r2SCAN+U shifted to the HSE06 gap gives Ac4NiAl3O12 (I4/mmm) a calculated offset of the absorption onset above the band gap of 0.04 eV, a photon energy at which the direct absorption coefficient reaches 10 μm⁻¹ of 2.59 eV, an α_dir(589 nm) of 4.7 per μm and a limiting efficiency of a 0.5-micrometre-thick solar cell based on the direct absorption spectrum of 19.2 %.

r2SCAN+U shifted to the HSE06 gap predicts that BaTmCo4O7 (P1) (remark: 4f levels left out) has a calculated offset of the absorption onset above the band gap of 0.10 eV, a photon energy at which the direct absorption coefficient reaches 10 μm⁻¹ of 3.09 eV, an α_dir(589 nm) of 5.6 per μm and a limiting efficiency of a 0.5-micrometre-thick solar cell based on the direct absorption spectrum of 20.9 %.

r2SCAN+U shifted to the HSE06 gap gives CaCr(PO4)2 (C2/m) a calculated offset of the absorption onset above the band gap of 0.04 eV, a photon energy at which the direct absorption coefficient reaches 10 μm⁻¹ of 1.81 eV, an α_dir(589 nm) of 7.4 per μm and a limiting efficiency of a 0.5-micrometre-thick solar cell based on the direct absorption spectrum of 26.5 %.

r2SCAN shifted to the HSE06 gap predicts that Cs2OsF6 (P-3m1) has a calculated offset of the absorption onset above the band gap of 4.30 eV, a photon energy at which the direct absorption coefficient reaches 10 μm⁻¹ of 6.91 eV, an α_dir(589 nm) of 0.00 per μm and a limiting efficiency of a 0.5-micrometre-thick solar cell based on the direct absorption spectrum of 1.7 %.

r2SCAN shifted to the HSE06 gap predicts that La2NpPuN6 (P21/c) has a calculated offset of the absorption onset above the band gap of 0.14 eV, a photon energy at which the direct absorption coefficient reaches 10 μm⁻¹ of 2.60 eV, an α_dir(589 nm) of 0.27 per μm and a limiting efficiency of a 0.5-micrometre-thick solar cell based on the direct absorption spectrum of 18.0 %.

r2SCAN shifted to the HSE06 gap gives CoInTiS3 (P2_1/m) a calculated offset of the absorption onset above the band gap of 0.07 eV, a photon energy at which the direct absorption coefficient reaches 10 μm⁻¹ of 1.68 eV, an α_dir(589 nm) of 27 per μm and a limiting efficiency of a 0.5-micrometre-thick solar cell based on the direct absorption spectrum of 30.6 %.

r2SCAN shifted to the HSE06 gap gives Li3Nb4O12 (P1) a calculated offset of the absorption onset above the band gap of 0.09 eV, a photon energy at which the direct absorption coefficient reaches 10 μm⁻¹ of 5.30 eV, an α_dir(589 nm) of 0.49 per μm and a limiting efficiency of a 0.5-micrometre-thick solar cell based on the direct absorption spectrum of 18.7 %.

r2SCAN+rVV10 shifted to the HSE06 gap predicts that Rb2ZrSeS2 (Cmcm) has a calculated offset of the absorption onset above the band gap of 0.10 eV, a photon energy at which the direct absorption coefficient reaches 10 μm⁻¹ of 2.92 eV, an α_dir(589 nm) of 0.00 per μm and a limiting efficiency of a 0.5-micrometre-thick solar cell based on the direct absorption spectrum of 12.7 %.

r2SCAN+U shifted to the HSE06 gap gives Ba2CoRuO6 (C2/m) a calculated offset of the absorption onset above the band gap of 0.13 eV, a photon energy at which the direct absorption coefficient reaches 10 μm⁻¹ of 2.48 eV, an α_dir(589 nm) of 0.00 per μm and a limiting efficiency of a 0.5-micrometre-thick solar cell based on the direct absorption spectrum of 13.5 %.

r2SCAN+rVV10 shifted to the HSE06 gap gives NdErSe3 (Cmcm) (remark: 4f levels left out) a calculated offset of the absorption onset above the band gap of 1.03 eV, a photon energy at which the direct absorption coefficient reaches 10 μm⁻¹ of 2.87 eV, an α_dir(589 nm) of 0.99 per μm and a limiting efficiency of a 0.5-micrometre-thick solar cell based on the direct absorption spectrum of 9.9 %.

r2SCAN+rVV10 shifted to the HSE06 gap predicts that Cs8O3Br2 (C2/m) has a calculated offset of the absorption onset above the band gap of 0.51 eV, a photon energy at which the direct absorption coefficient reaches 10 μm⁻¹ of 3.70 eV, an α_dir(589 nm) of 0.00 per μm and a limiting efficiency of a 0.5-micrometre-thick solar cell based on the direct absorption spectrum of 8.1 %.

r2SCAN shifted to the HSE06 gap with spin–orbit coupling predicts that Ti2Ni2InBi (I-42d) has a calculated offset of the absorption onset above the band gap of 0.38 eV, a photon energy at which the direct absorption coefficient reaches 10 μm⁻¹ of 1.21 eV, an α_dir(589 nm) of 66 per μm and a limiting efficiency of a 0.5-micrometre-thick solar cell based on the direct absorption spectrum of 12.0 %.

r2SCAN+rVV10 shifted to the HSE06 gap gives CsLiHfSe3 (P21/m) a calculated offset of the absorption onset above the band gap of 0.32 eV, a photon energy at which the direct absorption coefficient reaches 10 μm⁻¹ of 3.21 eV, an α_dir(589 nm) of 0.34 per μm and a limiting efficiency of a 0.5-micrometre-thick solar cell based on the direct absorption spectrum of 16.5 %.

r2SCAN shifted to the HSE06 gap gives Li6Gd2UN6 (P-31m) a calculated offset of the absorption onset above the band gap of 0.22 eV, a photon energy at which the direct absorption coefficient reaches 10 μm⁻¹ of 3.19 eV, an α_dir(589 nm) of 0.00 per μm and a limiting efficiency of a 0.5-micrometre-thick solar cell based on the direct absorption spectrum of 8.5 %.

r2SCAN+rVV10 shifted to the HSE06 gap gives Na2Au2UTe4 (C2/m) a calculated offset of the absorption onset above the band gap of 0.15 eV, a photon energy at which the direct absorption coefficient reaches 10 μm⁻¹ of 1.73 eV, an α_dir(589 nm) of 19 per μm and a limiting efficiency of a 0.5-micrometre-thick solar cell based on the direct absorption spectrum of 23.9 %.

r2SCAN+rVV10 shifted to the HSE06 gap predicts that K3Ga3As4 (Pnna) has a calculated offset of the absorption onset above the band gap of 0.07 eV, a photon energy at which the direct absorption coefficient reaches 10 μm⁻¹ of 2.56 eV, an α_dir(589 nm) of 3.6 per μm and a limiting efficiency of a 0.5-micrometre-thick solar cell based on the direct absorption spectrum of 24.8 %.